| formula | symmetry | system | functional | remark | result |
|---|---|---|---|---|---|
| tetragonal TlSe | I4/mcm | (101) surface, 8.1 Å film | r²SCAN | - | electron affinity χ 4.06 eV |
| In4AsPO10 | P1 | neutral In monovacancy (site 4 of 4), 32-atom supercell, referenced to the pure elements | r²SCAN+D4 | - | defect formation energy 5.58 eV |
| Sr2HfTiO6 | I4/m | - | MS2 | doubtful: it includes the strain energy of another functional's geometry | formation enthalpy -3.46 eV atom⁻¹ |
| W2Nb (100) | Fmmm | film 8.0 angstroms in thickness | vdW-DF-cx | - | calculated E_gap 0.00 eV |
| Zn2SSe | P-4m2 | under +3% of biaxial strain in the (001) plane | GGA-PBE | - | a-axis lattice constant 4.073 Å; unit-cell edge length c 5.392 Å |
| Co4NbTi | F-43m | Ru atom occupying a Co lattice site, site fraction 1/16 | GGA-PBE | - | substitution energy E_sub 0.19 eV |
| Ga6NbTa | C2/m | - | GGA-PBE | - | a-axis lattice constant 9.580 Å; cell parameter along the b axis 3.833 Å; unit-cell edge length c 7.666 Å; density 8.912 g/cm^3; average nearest-neighbor distance 2.708 Å; conventional unit cell angle β 113.6 deg |
| La8Te | P-62m | neutral La monovacancy (13-fold site), Te-rich environment, 27 atoms per supercell | PW91 | doubtful: it includes the strain energy of another functional's geometry | defect formation energy 0.85 eV |